At the DFT-HSE06 level, AuKRbAs [P2$_{1}$/m] shows a calculated E$_{gap}$ of 1.6 eV.
According to DFT-PBEsol, Co3AgAl3 [I4mm] (on the lattice of Co3AgCu3) has a calculated E$_{gap}$ of 0.0 eV.
At the PBEsol+DMFT level, FeCo [C2/m] (+1.5% biaxial strain in the (001) plane) shows a calculated E$_{gap}$ of 0.0 eV. Experimentally, unstrained FeCo (phase not stated) has a band gap of 0 eV (metallic, no gap).
According to M05, In3GaAs2Sb2 [Pmm2] (+3% biaxial strain in the (001) plane) has a calculated E$_{gap}$ of 0.8 eV.
According to vdW-DF2, Cd$_{2}$GaZr [I4/mmm] has a calculated E$_{gap}$ of 0.0 eV.
At the DFT-r2SCAN level, zinc orthosilicate-V [Imma] (-3.6% biaxial strain in the (100) plane, other dimensions held) shows a calculated E$_{gap}$ of 3.4 eV. In the lab, unstrained Zn2SiO4 (willemite, R-3) shows a band gap of 5.4 eV.
According to DFT-HSE06, In$_{6}$PSb$_{5}$ [Pmmm] has a calculated E$_{gap}$ of 0.0 eV.
According to HSE12, NiCoCaGe$_{2}$ [P4$_{2}$/mmc] has a calculated E$_{gap}$ of 0.0 eV.
At the DFT-r2SCAN level, Ti$_{2}$WNb$_{3}$C$_{6}$ [P$\bar{3}$m1] shows a calculated E$_{gap}$ of 0.0 eV.
At the GW (G0W0@HSE06) level, KMnCl3 [Pm-3m] (-2% biaxial strain in the (111) plane) shows a calculated E$_{gap}$ of 6.7 eV.
At the PBEsol+D3(BJ) level, elemental sulfur [P3$_{2}$21] (at 1 GPa) shows a calculated E$_{gap}$ of 2.0 eV. Experiment gives S (native sulfur, Fddd) at ambient pressure a band gap of 2.6 eV (approximate).
At the DFT (LDA) level, Sc$_{2}$Rb$_{2}$P$_{2}$S [I4/mmm] shows a calculated E$_{gap}$ of 0.0 eV.